Computed values

formula & symmetry & system & method & remark & surface energy [J/m2] & experiment \\
\hline
(110)-oriented cubic LiAgTe surface & F-43m & 4.6 Å film & PBEsol & - & 0.3 & - \\
(11-20)-oriented rhombohedral ordered Sc0.5In0.5N surface & R-3m & 6.6 Å film & PBE & - & 1.8 & - \\
(100)-oriented delta-Ni3Sb surface & - & 8.4 Å film & revPBE & doubtful: it includes the strain energy of another functional's geometry & 0.9 & - \\
(100)-oriented orthorhombic Hf4CN surface & Cmmm & 15.0 Å film & SevenNet-l3i5 (machine-learned potential) & - & 1.5 & - \\
monoclinic lithium niobate (LiNbO3) & C2/c & (001) surface plane, 4.9 Å film & PBEsol & - & 1.6 & - \\
(11-20)-oriented trigonal InTiAs2 surface & P3m1 & 6.3 Å film & PET-OMat-S (machine-learned potential) & - & 0.4 & - \\
rhombohedral indium (In) & R-3m & (10-11) surface plane, 8.6 Å film & PET-MAD-S 1.6 (machine-learned potential) & - & 0.3 & In (I4/mmm): mean surface energy = 0.6 J/m² \\
(110)-oriented cubic PtHgSn surface & F-43m & 9.1 Å film & PET-OMat-S (machine-learned potential) & - & 0.6 & - \\
(11-20)-oriented rhombohedral ordered Cd0.5Zn0.5Se surface & R3m & 6.3 Å film & revPBE+D3(BJ) & doubtful: it includes the strain energy of another functional's geometry & 0.6 & - \\
iridarsenite (IrAs2) & P21/c & (001) surface, 8.5 Å film & SevenNet-0 (machine-learned potential) & - & 0.9 & - \\
(11-20)-oriented hexagonal Ta2CSe surface & P-6m2 & 7.9 Å film & SevenNet-0 (machine-learned potential) & - & 1.3 & - \\
(110)-oriented gamma-TaNO surface & - & 7.4 Å film & LDA & doubtful: it includes the strain energy of another functional's geometry & 1.1 & - \\
(10-10)-oriented trigonal CrFe2 surface & P-3m1 & 6.9 Å film & MEAM (force field) & doubtful & 2.3 & - \\
(11-20)-oriented trigonal PdAuSn2 surface & P-3m1 & 4.2 Å film & PBEsol & - & 0.8 & - \\
(100)-oriented tetragonal LaNi2Ge2 surface & I4/mmm & 8.3 Å film & PBEsol & - & 1.4 & - \\
(010)-oriented monoclinic Tl2BiSbSe4 surface & C2/m & 10.5 Å film & PET-OMat-S (machine-learned potential) & - & 0.4 & - \\